Ag5Sn (Cmmm)
functional: MACE-MPA-0 (machine-learned potential)
lowest zone-centre optic mode frequency (negative when imaginary): 68.29 cm⁻¹

TiNb2Zn6 intermetallic (No. 191)
functional: DFT (PBEsol)
lowest zone-centre optic mode frequency (negative when imaginary): 103.3 cm⁻¹

MnFe4PtNi2 intermetallic (No. 8)
functional: DFT (PBEsol)
lowest zone-centre optic mode frequency (negative when imaginary): 42.60 cm⁻¹

Mg2Ru2Sn (P4/mbm)
functional: DFT (PBEsol)
lowest zone-centre optic mode frequency (negative when imaginary): 78.43 cm⁻¹